DFT results

1. RuFe4Si7 (I4/mmm), middle pair: SCAN mean density of states in a window of roughly ±0.4 eV centred on E_F 0.476 states/eV per atom, spin polarisation in the vicinity of the Fermi level -6.36 %, total spin moment per cell 3.428 Bohr magnetons, maximum local spin moment 0.765 Bohr magnetons
2. Sc4Y2Ge3O2 (I4/mmm), neutral Ge vacancy defect (8-fold site), 33-atom supercell: DFT-LDA mean density of states in a window of roughly ±0.4 eV centred on E_F 0.647 states/eV per atom
3. PtFe4Mo (F-43m), neutral Fe-on-Pt antisite, 24-atom cell, μ_i = μ_i(pure element): rMS-RPBEl (remark: doubtful: it includes the strain energy of another functional's geometry) ΔE_f 1.25 eV
4. SnVS4 (P2/c): rVV10 mean layer spacing 5.708 Å